- MgNi2In (P63/mmc): r2SCAN L* (CIELAB colour) 74, CIELAB a* 8, CIE b* 1, C*ab 8
- orthorhombic SrCu6Al (No. 71): r2SCAN L* (CIELAB colour) 86, CIELAB a* 3, CIE b* 7, C*ab 8
- RhPd3Ge2 (Pmc21): r2SCAN L* (CIELAB colour) 77, CIELAB a* 2, CIE b* 3, C*ab 3
- orthorhombic Zr2Co5B4 (No. 69): r2SCAN L* (CIELAB colour) 77, CIELAB a* 3, CIE b* 4, C*ab 5
- tetragonal TiNbPd14 (No. 123): r2SCAN L* (CIELAB colour) 85, CIELAB a* 1, CIE b* 2, C*ab 2
- hexagonal TiSe (No. 187): r2SCAN L* (CIELAB colour) 75, CIELAB a* -3, CIE b* 5, C*ab 6
- tetragonal La5Sn2OSe (No. 123): r2SCAN+rVV10 L* (CIELAB colour) 69, CIELAB a* 0.00, CIE b* 4, C*ab 4
- YRh4B4 (P42/nmc): r2SCAN L* (CIELAB colour) 77, CIELAB a* 3, CIE b* -2, C*ab 3
- rhombohedral Ca4PuH10 (No. 166): r2SCAN L* (CIELAB colour) 39, CIELAB a* 0.00, CIE b* -1, C*ab 1
- tetragonal Y2Pd3CuSi4 (No. 115): r2SCAN L* (CIELAB colour) 75, CIELAB a* 1, CIE b* 8, C*ab 8
- LaPdPt3B (P6/mmm): r2SCAN L* (CIELAB colour) 80, CIELAB a* 0.00, CIE b* 1, C*ab 1
- hexagonal ZrNi4B (No. 191): r2SCAN L* (CIELAB colour) 83, CIELAB a* 0.00, CIE b* 4, C*ab 4
- hexagonal Dy5Tl3 (No. 193): r2SCAN L* (CIELAB colour) 78, CIELAB a* -1, CIE b* 8, C*ab 8
- tetragonal CoCu2Al3 (No. 123): r2SCAN L* (CIELAB colour) 81, CIELAB a* 2, CIE b* 0.00, C*ab 2
- tetragonal CaTiIr2 (No. 123): r2SCAN L* (CIELAB colour) 75, CIELAB a* 0.00, CIE b* -6, C*ab 6
- rhombohedral SrNiZn2 (No. 166): r2SCAN L* (CIELAB colour) 81, CIELAB a* -2, CIE b* 0.00, C*ab 2
- tetragonal Y2Cu3AgGa4 (No. 115): r2SCAN L* (CIELAB colour) 79, CIELAB a* 9, CIE b* 7, C*ab 11
- ZrAgB (Cmcm): r2SCAN L* (CIELAB colour) 73, CIELAB a* 2, CIE b* 0.00, C*ab 2
- Pd3CuAu (C2/c): r2SCAN L* (CIELAB colour) 83, CIELAB a* 1, CIE b* 6, C*ab 6
- CaIrZn (Imma): r2SCAN L* (CIELAB colour) 79, CIELAB a* -2, CIE b* 9, C*ab 9
- ZrTaIr6 (P4/mmm): r2SCAN L* (CIELAB colour) 77, CIELAB a* -2, CIE b* -6, C*ab 7
- Rb2Sn2BiP (P3m1): r2SCAN+rVV10 L* (CIELAB colour) 69, CIELAB a* -2, CIE b* 1, C*ab 2
- SrGaF6 (R-3m): r2SCAN L* (CIELAB colour) 21, CIELAB a* 30, CIE b* 14, C*ab 33
- tetragonal ScCoC2 (No. 129): r2SCAN L* (CIELAB colour) 75, CIELAB a* 2, CIE b* 6, C*ab 6